Calculated properties

## β-Si3N4 in P63/m, +0.75% uniaxial strain along [0001]
DFT-PBE results
E_strained − E_unstrained: 0.852 meV atom⁻¹
σ (uniaxial, tension positive): 3.566 GPa

## monoclinic Pd3Ni5 in P2/m, +1.5% [100]/[010] shear strain
MACE-MPA-0 (machine-learned potential) results
E_strained − E_unstrained: 0.834 meV atom⁻¹
shearing stress (τ): 1.401 GPa

## NaNbO3 in R3c, -0.75% uniaxial strain along [0001]
SevenNet-0 (machine-learned potential) results
E_strained − E_unstrained: 0.307 meV atom⁻¹
σ (uniaxial, tension positive): -1.038 GPa

## orthorhombic Sc5InN6 in Cmmm, +3% [100]/[001] shear strain
DFT-PBE results
E_strained − E_unstrained: 5.065 meV atom⁻¹
shearing stress (τ): 4.584 GPa

## NbCr2RuCN in Pm, +2% biaxial strain in the (001) plane
SevenNet-0 (machine-learned potential) results
remark: doubtful: it relaxed to a cell whose proportions differ from the given one's by over 8%
E_strained − E_unstrained: 4.787 meV atom⁻¹
average of the two in-plane principal stresses (tension taken as positive): 2.567 GPa

## Ruddlesden-Popper Ba2PbO4, +3.6% [001]/[110] shear strain
PBEsol+D3(BJ) results
E_strained − E_unstrained: 2.890 meV atom⁻¹
shearing stress (τ): 1.475 GPa

## Pb3S2Se in P-3m1, +0.75% uniaxial strain along [0001]
SevenNet-0 (machine-learned potential) results
E_strained − E_unstrained: 0.174 meV atom⁻¹
σ (uniaxial, tension positive): 0.266 GPa

## monoclinic Co5Pd2 in C2/m, +1.5% (100) biaxial strain
EAM (force field) results
E_strained − E_unstrained: 4.496 meV atom⁻¹
average of the two in-plane principal stresses (tension taken as positive): 3.843 GPa

## monoclinic MgZn3O4 in Cm, +1.8% [010]/[100] shear strain
DFT-r2SCAN results
E_strained − E_unstrained: 0.482 meV atom⁻¹
shearing stress (τ): 0.755 GPa

## trigonal CaZn2P2 in P-3m1, -3% strain along [0001], no Poisson relaxation
PBEsol+D3(BJ) results
E_strained − E_unstrained: 7.799 meV atom⁻¹
σ (uniaxial, tension positive): -4.452 GPa

## orthorhombic Pb3HfNb2O9 in Cmmm, +1.2% (001) biaxial strain
DFT-PBEsol results
remark: doubtful
E_strained − E_unstrained: 4.314 meV atom⁻¹

## cubic GeSi7 in P-43m, -3.6% (001) biaxial strain
Tersoff (force field) results
E_strained − E_unstrained: 24.32 meV atom⁻¹
average of the two in-plane principal stresses (tension taken as positive): -5.406 GPa